| compound | space group | system | functional | remark | result |
|---|---|---|---|---|---|
| TiZr4C2Se | P-6m2 | - | MACE-MPA-0 (machine-learned potential) | without LO-TO splitting | maximum zone-center phonon frequency (no LO-TO splitting) 463 1/cm |
| WS2 | - | 2D sheet, -0.5% biaxial strain in its plane | r2SCAN meta-GGA | - | ionization energy 5.88 eV |
| TiW3Zr2C6 | P4mm | - | PET-OMat-S (machine-learned potential) | - | average volume per atom 11.2 Å³ per atom |
| AlGa2As3 | I-4m2 | - | r2SCAN meta-GGA | without LO-TO splitting | maximum zone-center phonon frequency (no LO-TO splitting) 382 1/cm |
| InMnNb6 | Pm-3 | - | DFT (PBEsol) | - | average DOS within approximately ±0.2 eV of the Fermi level 0.675 states/eV per atom; VRH shear modulus G 78.25 GPa; Hill Young's modulus E_H 206.3 GPa; elastic constant C11 359.6 GPa; elastic constant C12 103.3 GPa; elastic constant C44 55.61 GPa |
| RhFe3 | Pmmn | - | r2SCAN meta-GGA | doubtful: it relaxed to a cell whose proportions differ from the given one's by over 8% | average DOS within approximately ±0.2 eV of the Fermi level 0.592 states/eV per atom; spin polarization around the Fermi energy -51.75 %; largest local spin magnetic moment μ_spin 3.123 μB |
| HgK2SiTe4 | P42/mcm | P-42m order with 0% unlike pairs | r2SCAN meta-GGA | doubtful: the gap is so narrow that the bands may be inverted | directionally averaged hole effective mass (harmonic mean) 0.644 m₀ |
| PbZnSSe | R3m | - | DFT (PBEsol) | - | frequency of the lowest Γ-point optical mode (negative values denote imaginary frequencies) 62.03 1/cm |